DFT results

Formula	Space group	Theory	Result
Rh7In3	C2/m	r²SCAN	⟨V_Bader⟩(Rh) 16.0 Å^3; ⟨V_Bader⟩(In) 14.0 Å^3
CaAu3Zn2	Cmcm	r²SCAN	⟨V_Bader⟩(Ca) 15.4 Å^3; ⟨V_Bader⟩(Au) 25.4 Å^3; ⟨V_Bader⟩(Zn) 14.4 Å^3
Ti2V4Zn3N3	C2/c	r²SCAN	⟨V_Bader⟩(Ti) 10.6 Å^3; ⟨V_Bader⟩(V) 9.9 Å^3; ⟨V_Bader⟩(Zn) 17.1 Å^3; ⟨V_Bader⟩(N) 10.0 Å^3
Ba2ErCu4O8	Cmmm	r²SCAN	⟨V_Bader⟩(Ba) 22.1 Å^3; ⟨V_Bader⟩(Er) 12.1 Å^3; ⟨V_Bader⟩(Cu) 11.1 Å^3; ⟨V_Bader⟩(O) 12.4 Å^3
SrIr4Ga6	P-6m2	r²SCAN	⟨V_Bader⟩(Sr) 16.9 Å^3; ⟨V_Bader⟩(Ir) 22.1 Å^3; ⟨V_Bader⟩(Ga) 13.3 Å^3
Ac2N2Se	C2/c	r²SCAN	⟨V_Bader⟩(Ac) 23.9 Å^3; ⟨V_Bader⟩(N) 14.1 Å^3; ⟨V_Bader⟩(Se) 34.6 Å^3
Ba2GaSe4	P21/m	r2SCAN+rVV10	⟨V_Bader⟩(Ba) 26.9 Å^3; ⟨V_Bader⟩(Ga) 14.0 Å^3; ⟨V_Bader⟩(Se) 35.1 Å^3
NiPd4Ag	P4/mmm	r²SCAN	⟨V_Bader⟩(Ni) 10.5 Å^3; ⟨V_Bader⟩(Pd) 15.5 Å^3; ⟨V_Bader⟩(Ag) 15.4 Å^3
GeTeCl2	Pnna	r2SCAN+rVV10	⟨V_Bader⟩(Ge) 15.6 Å^3; ⟨V_Bader⟩(Te) 42.1 Å^3; ⟨V_Bader⟩(Cl) 33.8 Å^3
C32H22CuF2N6S4	C2/m	r2SCAN+rVV10	⟨V_Bader⟩(Cu) 13.6 Å^3; ⟨V_Bader⟩(C) 10.4 Å^3; ⟨V_Bader⟩(N) 19.0 Å^3; ⟨V_Bader⟩(H) 6.3 Å^3; ⟨V_Bader⟩(S) 29.6 Å^3; ⟨V_Bader⟩(F) 16.7 Å^3
Zr4Ti2Ga3N3	C2/c	r²SCAN	⟨V_Bader⟩(Zr) 13.9 Å^3; ⟨V_Bader⟩(Ti) 10.0 Å^3; ⟨V_Bader⟩(Ga) 22.3 Å^3; ⟨V_Bader⟩(N) 12.2 Å^3
Ca3Ac2Sb3O14	C2/m	r²SCAN	⟨V_Bader⟩(Ca) 11.9 Å^3; ⟨V_Bader⟩(Ac) 20.8 Å^3; ⟨V_Bader⟩(Sb) 9.2 Å^3; ⟨V_Bader⟩(O) 14.6 Å^3
NaSbBr2F4	P42/m	r²SCAN	⟨V_Bader⟩(Na) 9.4 Å^3; ⟨V_Bader⟩(Sb) 10.2 Å^3; ⟨V_Bader⟩(Br) 38.0 Å^3; ⟨V_Bader⟩(F) 17.3 Å^3
La6Rh3Au	P21/m	r²SCAN	⟨V_Bader⟩(La) 26.9 Å^3; ⟨V_Bader⟩(Rh) 32.7 Å^3; ⟨V_Bader⟩(Au) 37.3 Å^3
Y3Rh2	R-3	r²SCAN	⟨V_Bader⟩(Y) 17.9 Å^3; ⟨V_Bader⟩(Rh) 31.5 Å^3
C7H13NO2S2	P21	r2SCAN+rVV10	⟨V_Bader⟩(C) 7.7 Å^3; ⟨V_Bader⟩(H) 5.6 Å^3; ⟨V_Bader⟩(O) 17.1 Å^3; ⟨V_Bader⟩(N) 9.1 Å^3; ⟨V_Bader⟩(S) 24.0 Å^3
AuInF6	P41212	r²SCAN	⟨V_Bader⟩(Au) 17.6 Å^3; ⟨V_Bader⟩(In) 10.6 Å^3; ⟨V_Bader⟩(F) 13.5 Å^3
ScGa2	I41/amd	r²SCAN	⟨V_Bader⟩(Sc) 11.6 Å^3; ⟨V_Bader⟩(Ga) 20.8 Å^3
Zr4CSb2N	P-3m1	r²SCAN	⟨V_Bader⟩(Zr) 13.9 Å^3; ⟨V_Bader⟩(C) 15.7 Å^3; ⟨V_Bader⟩(Sb) 28.7 Å^3; ⟨V_Bader⟩(N) 13.3 Å^3
Ba4Al3Sn	Pmm2	r²SCAN	⟨V_Bader⟩(Ba) 34.7 Å^3; ⟨V_Bader⟩(Al) 40.6 Å^3; ⟨V_Bader⟩(Sn) 50.4 Å^3
Sr2SbO2Te2	C2/m	r2SCAN+rVV10	⟨V_Bader⟩(Sr) 18.7 Å^3; ⟨V_Bader⟩(Sb) 18.8 Å^3; ⟨V_Bader⟩(O) 15.7 Å^3; ⟨V_Bader⟩(Te) 42.4 Å^3
Nb4NiRu5	C2/m	r²SCAN	⟨V_Bader⟩(Nb) 12.8 Å^3; ⟨V_Bader⟩(Ni) 13.3 Å^3; ⟨V_Bader⟩(Ru) 17.4 Å^3
La4RhGa3	Pmm2	r²SCAN	⟨V_Bader⟩(La) 25.8 Å^3; ⟨V_Bader⟩(Rh) 27.6 Å^3; ⟨V_Bader⟩(Ga) 27.5 Å^3
Sr2RhPd3Ge4	P-4m2	r²SCAN	⟨V_Bader⟩(Sr) 17.9 Å^3; ⟨V_Bader⟩(Rh) 20.8 Å^3; ⟨V_Bader⟩(Pd) 21.3 Å^3; ⟨V_Bader⟩(Ge) 18.6 Å^3